{"compound": "Ge₂VSbSe₅", "space_group": "P3m1", "method": "r2SCAN+rVV10", "remark": "doubtful: it includes the strain energy of another functional's geometry", "enthalpy of formation [eV/atom]": -0.37}
{"compound": "PbCsBrCl₂ perovskite", "space_group": "P4/mmm", "method": "PET-OMat-S (machine-learned potential)", "enthalpy of formation [eV/atom]": -1.61}